First-principles data

Ru2PtNiAl4 in R-3m, (11-20) surface, 10.5 Å film | HSE03 (remark: doubtful) | near-Fermi-level density of states (DOS, window half-width ≈ 0.2 eV) 0.281 states/eV per atom